Simulation summary

Compound	Symmetry	Functional	G [GPa]	Modulus of elasticity in tension [GPa]
ZnTa5	P21/m	r2SCAN	59	161
Ni2WC8N8	I4/mcm	r2SCAN	18	47